DFT results

GGA-PBEsol predicts that the (11-20) face of Pb2CdSeTe2 (No. 156) (8.7 Å thick film) has an ionization energy of 4.84 eV.